{"formula": "wurtzite ZnSe", "sg": "P63mc", "xc": "DFT-PBEsol", "bulk modulus [GPa]": 66, "expt.": "ZnSe (zincblende, F-43m): bulk modulus = 62.4 GPa"}
{"formula": "Ge3C", "sg": "P-4m2", "xc": "DFT-PBEsol", "bulk modulus [GPa]": 102}
{"formula": "Ti2NbB6", "sg": "R-3m", "xc": "DFT-PBE", "bulk modulus [GPa]": 267}
{"formula": "HfWSi", "sg": "P3m1", "xc": "DFT-r2SCAN", "bulk modulus [GPa]": 161}